Crystal & Space group & System & experimental value & Theory & Remark & Result \\
\hline
Al$_{2}$As$_{5}$Ga$_{3}$InP & Cm, No. 8 & - & - & WC & - & calculated E$_{gap}$ 0.59 eV \\
AgAuPdSc & I$\bar{4}$m2, No. 119 & neutral antisite Ag on the Sc sublattice, 32-atom host supercell, chemical potentials taken from the elemental phases & - & HSE & doubtful: it includes the strain energy of another functional's geometry & ΔE$_{f}$ 2.10 eV \\
SnSi4C2Ge3 & Cm & neutral C interstitial, 30-atom cell, from the pure elements & - & optPBE-vdW & doubtful: it includes the strain energy of another functional's geometry & ΔE$_{f}$ 1.12 eV \\
BeCs$_{4}$P$_{2}$ & R$\bar{3}$m, No. 166 & - & - & r²SCAN & - & mean atomic volume 40.9 Å³/atom \\
(010)-oriented Cu$_{2}$HfS$_{4}$Tl$_{2}$ surface & C2/m, No. 12 & slab thickness = 3.7 Å & - & LDA & doubtful: it includes the strain energy of another functional's geometry & surface energy per unit area 0.54 J/m2 \\
(001)-oriented LaO$_{4}$Sb surface & I4$_{1}$/a, No. 88 & slab thickness = 5.8 Å & - & HSE & - & EA 3.46 eV \\
Ni$_{4}$O$_{8}$Sr & R$\bar{3}$m, No. 166 & - & - & HSE03 & - & highest spin magnetic moment among all atomic sites 1.673 μ_B \\
Ni3N & P6322 & Sn substituting for Ni, 1 in 18 & - & HSE & doubtful: it includes the strain energy of another functional's geometry & ΔE$_{sub}$ 0.80 eV \\
(11$\bar{2}$0)-oriented HLuTe surface & P$\bar{6}$m2, No. 187 & slab thickness = 5.8 Å & - & r²SCAN & - & EA 3.37 eV \\
O$_{2}$Pu$_{2}$S & P$\bar{3}$m1, No. 164 & N replacing S, 1 of 6 replaced & - & GGA-PBEsol & doubtful & ΔE$_{sub}$ 2.18 eV \\
ilmenite-type GeO$_{3}$Zn & R$\bar{3}$, No. 148 & - & - & GW (G₀W₀@r2SCAN) & - & calculated width of the largest electronic gap close to E$_{F}$ 4.823 eV; calculated highest occupied to lowest unoccupied eigenvalue gap 4.823 eV \\
(110)-oriented Al$_{5}$Co$_{4}$Ni surface & P4/mmm, No. 123 & slab thickness = 8.0 Å & - & HISS & - & density of electronic states g(E) within roughly 0.2 eV on either side of the Fermi level 0.214 states/eV per atom \\
(11$\bar{2}$0)-oriented C$_{2}$FSc$_{4}$ surface & R$\bar{3}$m, No. 166 & slab thickness = 8.2 Å & - & HSE & - & density of electronic states g(E) within roughly 0.2 eV on either side of the Fermi level 0.470 states/eV per atom \\
Cd$_{4}$S$_{7}$SeSn$_{2}$ & Pm, No. 6 & - & - & MS2 & doubtful: it includes the strain energy of another functional's geometry & E$_{mix}$ (ref. Cd$_{2}$SnSe$_{4}$ and Cd$_{2}$SnS$_{4}$, both I$\bar{4}$2m) 1.320 meV per atom \\
Al$_{5}$GaN$_{4}$P$_{2}$ & P3m1, No. 156 & Ge replacing P (next to 4 Al), 1 of 8 replaced & - & r2SCAN+D3(BJ)-ATM & doubtful & ΔE$_{sub}$ 2.02 eV \\
CaPd$_{12}$ & P6/mmm, No. 191 & - & - & GGA-PBEsol & - & density of electronic states g(E) within roughly 0.4 eV on either side of the Fermi level 1.392 states/eV per atom; G$_{VRH}$ 44.50 GPa; Hill-averaged Young's modulus 122.4 GPa; elastic modulus C$_{11}$ 228.9 GPa; elastic modulus C$_{12}$ 137.1 GPa; elastic modulus C$_{13}$ 120.3 GPa \\
Cu$_{5}$Pd$_{4}$ & Immm, No. 71 & neutral vacant Cu site (next to 8 Cu and 4 Pd), 27 atoms/cell & - & HSE & - & density of electronic states g(E) within roughly 0.4 eV on either side of the Fermi level 0.323 states/eV per atom \\
Ir$_{2}$NbSb$_{2}$Y & Pmn2$_{1}$, No. 31 & - & - & TASK & - & directional harmonic mean hole mass ⟨1/m$_{h}$*⟩⁻¹ 0.479 m_e \\
SrMg2Bi2 & C2/m & (100) surface, 9.8 Å film & - & WC & - & work function φ 3.95 eV \\
I$_{6}$Li$_{2}$Re & P$\bar{3}$1m, No. 162 & - & - & r²SCAN & not the ground state & highest spin magnetic moment among all atomic sites 2.502 μ_B \\
(001)-oriented F$_{8}$LaSr$_{2}$ surface & Immm, No. 71 & slab thickness = 12.1 Å & - & r²SCAN & - & surface energy per unit area 0.69 J/m2 \\
STi & P$\bar{6}$m2, No. 187 & Cl replacing S, 1 of 27 replaced & - & WC & doubtful: it includes the strain energy of another functional's geometry & ΔE$_{sub}$ 1.40 eV \\
Bi2In2Sb2Te9 & - & Cd substituting for Bi in a sheet, 1 in 4 & - & HSE & doubtful: it includes the strain energy of another functional's geometry & ΔE$_{sub}$ 0.27 eV \\
Gd2Ti2O7 & Fd-3m & V substituting for Ti, 1 in 8 & undoped Gd2Ti2O7 (cubic pyrochlore, Fd-3m): band gap 3.5 eV & M06-SX & doubtful & calculated width of the largest electronic gap close to E$_{F}$ 3.672 eV \\